Calculated properties

compound & symmetry & functional & remark & formation energy from the elements [eV/atom] \\
\hline
NbOClBr$_2$ & C2, #5 & r²SCAN & doubtful: it includes the strain energy of another functional's geometry & -1.70 \\
SrZnO$_2$ & Cmcm, #63 & SevenNet-l3i5+D3(BJ) (machine-learned potential) & - & -2.16 \\
stannite CuZn$_2$GaS$_4$ & - & PET-OMAD-S (machine-learned potential) & - & -0.72 \\
Zn$_7$S$_3$Te$_4$ & Imm2, #44 & BLYP & doubtful: it includes the strain energy of another functional's geometry & -0.59 \\